First-principles data

WC gives a V_Cd (q = 0) center in orthorhombic Zn₂HgCdTe₄ [Amm2] (periodic cell with 32 atoms) (remark: doubtful: the moment doesn't fit the electron count, so bands are partly filled on this k-mesh) a net spin magnetisation per cell of 0.849 μ_B and a maximum local spin moment of 0.150 μ_B. HSE06 hybrid DFT predicts that tetragonal NiTa₄P [P4/mcc] has a computed electronic band gap of 0.00 eV.